crystal & space group & system & functional & remark & result \\
\hline
c-elemental silicon & - & (Bi_Si + Vac_Si) complex, charge -1, spin 1, about C3v symmetry, nucleus: Si with 4 Si at 2.36 Å, 3.91 Å from the atom with the most spin, mean of 3 alike & r2SCAN on HSE06 geometries & - & Voronoi spin population of the atom 0.022 electrons \\
zirconium(IV) carbide & Fm-3m & Zn diffusion via vacancies, substitutional on the C site, paired with a C vacancy, chemical potentials limited by the elemental phases or spontaneous vacancy formation, competing compounds neglected & optB86b-vdW on r2SCAN geometries & the same calculation in r2SCAN missed its lab check; diffusion in real samples may be far faster & activation energy of diffusion with equilibrium vacancies, Zr-rich 3.18 eV; activation energy of diffusion with equilibrium vacancies, C-rich 4.37 eV \\
3C-gallium monophosphide & - & Hf_Ga, M_tot = 1 μ_B at q = 0, M_tot = 2 μ_B at q = -1 & r2SCAN + one-dimensional multiphonon theory with HSE06 coupling & such values missed their lab check badly, and real capture can be far faster & electron capture cross-section σ_n at room temperature via direct multiphonon emission, defect charge q = 0 before capture 2.2e-15 cm² \\
aqueous cleavage of the Si-H bond of Si-H at a corner of a ten-atom cage cut from silicon and capped with H, as on a (111) face (a cluster model of silicon) by NH2O⁻ & - & plus 3 explicit H2O, etchant conc. 1 M, proceeding associatively & ωB97M-V/SMD//B3LYP-D4 & this method missed its lab check; the change with temperature is unreliable & Gibbs free energy barrier at 80 °C (largest rise from the reactants or any preceding minimum) 112.6 kJ/mol; log10 of the reaction rate per bond in 1/s from the Eyring equation at 80 °C with 1 M etchant -3.8 \\
perovskite-type NaTaO3 & - & (110) film coherently strained by 0% in plane, P-1, pseudocubic frame with a ≤ b, monodomain at 0 K and fixed strain & PBEsol & the same calculation in r2SCAN+rVV10 missed its lab check; the soft mode is very sensitive to the pseudopotentials & ΔD/(ε_0 ΔE) normal to the film between E = ±1 MV/cm 140; electric-field-induced polarisation normal to the film plane at 1 MV/cm 12.29 μC cm⁻²; electrostatic energy density stored at 1 MV/cm along the film normal 5.57 J/cm³ \\
a shorted capacitor of tetragonal (P4mm) PbZr0.5Ti0.5O3 (001) between Ni(001) electrodes & - & 16 cation planes thick, ending in (Zr,Ti)O2 below and PbO above, ordered alloy, fcc Ni strained to fit the film, single domain & PBEsol on r2SCAN+rVV10 geometries & not checked against measurements; an interface reacted; carriers spilled into the film in r2SCAN+rVV10, so barriers and fields reflect a pinned band edge, not the interface & average electron barrier of the two contacts, poled up minus poled down 0.70 eV \\
RhCl(CO)2 adsorbed on Rh(211) precovered with 7.5 O per nm² & - & 1.07 nm² cell & RPBE//rev-vdW-DF2 & the same calculation in rev-vdW-DF2 missed its lab check on clean surfaces; the layer rearranges into a higher form than its reference, and a lower one may exist; an adsorbed state may be short-lived; it may split as it lands & adsorption energy relative to that on the clean surface (positive = destabilized) 1.66 eV \\
the reaction Ir(MeCp)(cod)* → Ir(cod)* + (MeCp)* on Ir(100) & - & cod: 1,5-cyclooctadiene & harmonic transition-state theory on RPBE//rev-vdW-DF2 & the path may rise further; only an estimate, as no saddle converged & base-10 logarithm of the forward reaction rate constant in s⁻¹ at 200 °C 10.6; base-10 logarithm of the forward reaction rate constant in s⁻¹ at 300 °C 11.0; base-10 logarithm of the forward reaction rate constant in s⁻¹ at 400 °C 11.2; log10 k_b (s⁻¹ per site, unit coverages) at 300 °C -18.1; log10 of the reaction probability per gas-surface collision at 300 °C -8.0 \\